(010)-oriented Cu2S3Si surface (Fdd2, No. 43), 5.5 Å film
functional: HSE12s
ionization potential: 6.25 eV

(111)-oriented H6Li2Pt surface (Fm-3m, No. 225), 7.6 Å film
functional: WC
ionization potential: 6.36 eV

Ga3Al3Sb2PAs3 (Cm), (010) surface, 12.3 Å film
functional: HLE16
ionization potential: 6.17 eV

imiterite (Ag2HgS2) (P21/c), (010) surface, 11.8 Å film
functional: GGA-PBEsol
ionization potential: 5.31 eV

(100)-oriented I5KRb4 surface (I4/mmm, No. 139), 10.2 Å film
functional: LDA
ionization potential: 5.47 eV

Hf3S2SeTe3 (R3), sheet, 1 layer
functional: HSEsol
remark: doubtful
ionization potential: 5.08 eV

BiSiTe3 (P-31m, No. 162), ultrathin sheet, 1 layer
functional: rVV10
ionization potential: 5.47 eV

ClHOTh (R-3m, No. 166), ultrathin sheet, 3 layers
functional: r²SCAN
ionization potential: 8.03 eV

(11-20)-oriented KO3Ta surface (R-3, No. 148), 10.9 Å film
functional: MS0
ionization potential: 6.52 eV

(001)-oriented Cl2I4Rb2Zr surface (C2/m, No. 12), 19.2 Å film
functional: r²SCAN
ionization potential: 5.82 eV

BeCuGaSe3 (Cm), (010) surface, 5.7 Å film
functional: GGA-PBEsol
ionization potential: 5.28 eV

(001)-oriented NiO4W surface (P21/c, No. 14), 10.0 Å film
functional: PBEsol+U
ionization potential: 6.84 eV

GeInS3, neutral antisite Ge on the S sublattice (site 3 of 3) in a sheet, 30-atom cell
functional: r²SCAN+D3(BJ)-ATM
remark: doubtful
ionization potential: 5.49 eV

SSeSn2 (Pmc21, No. 26), ultrathin sheet, 4 layers
functional: LDA
remark: doubtful
ionization potential: 4.74 eV

Cu4ZrS4 (I-42m), (001) surface, 21.4 Å film
functional: HSE
ionization potential: 6.62 eV

(010)-oriented AlAs3Ga2 surface (Cc, No. 9), 3.5 Å film
functional: LDA
ionization potential: 5.66 eV

(001)-oriented CsF2Tl surface (C2/m, No. 12), 16.2 Å film
functional: GGA-PBEsol
ionization potential: 5.55 eV

Zr2Sn3S7Se3 (Cm), sheet, 1 layer
functional: r²SCAN+rVV10
ionization potential: 6.54 eV

YBr3 (R-3), sheet, 1 layer
functional: LDA
ionization potential: 7.62 eV

Mg3S2Se (Immm), (100) surface, 7.4 Å film
functional: r²SCAN+SOC
ionization potential: 5.43 eV

(010)-oriented HgTe3Zn2 surface (Cc, No. 9), 19.8 Å film
functional: r²SCAN-L
ionization potential: 5.17 eV

Mg2TaN3 (Cmc21), (100) surface, 10.1 Å film
functional: r²SCAN
ionization potential: 4.89 eV

(001)-oriented Li2O surface (P42/mnm, No. 136), 4.6 Å film
functional: SCAN
ionization potential: 4.93 eV

(010)-oriented Nb2O6Sc surface (P21/c, No. 14), 9.5 Å film
functional: GGA-PBEsol
ionization potential: 4.63 eV